First-principles data

BEEF-vdW run on germanium ditelluride (#122), (110) slab, 10.3 Å film finished: electron affinity = 4.87 eV
DFT (LDA) run on InSeO3F (#11), (100) slab, 8.4 Å film finished: electron affinity = 5.37 eV
DFT (PBEsol) run on Ag2AsSe3 (Imm2), (100) surface, 9.1 Å film finished: electron affinity = 4.77 eV
DFT (r2SCAN) run on Mg2ZnS2Se (Cmc21), (110) surface, 18.0 Å film finished: electron affinity = 3.15 eV
PBEsol+D3 run on TlSe-type KInS2, (100) slab, 15.4 Å film finished: electron affinity = 3.83 eV
TASK run on PbPo (Fm-3m), (001) surface, 9.9 Å film finished: electron affinity = 3.18 eV
r2SCAN+D3(BJ) run on SrHOBr (#12), (010) slab, 10.6 Å film finished: electron affinity = 1.29 eV
hybrid DFT (HSE06) run on GdTlSe2 (gadolinium thallium selenide) (#166), (11-20) slab, 4.1 Å film finished: electron affinity = 2.83 eV
PBEsol+D3(BJ) run on cubic elpasolite Cs2KInCl6, (110) slab, 11.5 Å film finished: electron affinity = 3.15 eV
TASK run on K2AgAuS2 (potassium silver gold sulfide) (#12), (010) slab, 9.5 Å film finished: electron affinity = 0.79 eV
HISS run on Eu2PI (#166), (11-20) slab, 4.3 Å film (remark: doubtful: this k-mesh is coarse for a metal) finished: electron affinity = 1.86 eV
DFT (LDA) run on Pb3SnSe2Te2 (#8), (010) slab, 8.8 Å film finished: electron affinity = 4.02 eV
WC run on Cs2NaScH6 (cesium sodium scandium hydride) (#225), (110) slab, 6.3 Å film finished: electron affinity = 1.56 eV
DFT (r2SCAN) run on Cu2CdIn2Se5 (copper cadmium indium selenide) (#8), (010) slab, 8.3 Å film finished: electron affinity = 4.27 eV
hybrid DFT (HSE06) run on SiP2, Ge substituting for P (site 2 of 4) in a sheet, 1 in 32 finished: electron affinity = 5.07 eV
r2SCAN+rVV10 run on KGeNO (#29), (100) slab, 5.7 Å film finished: electron affinity = 1.77 eV